First-principles data

Compound	System	Theory	E_vac − E_VBM [eV]
Sr2ScSbO6	(010) surface slab, about 11 Å thick	DFT (PBEsol)	6.1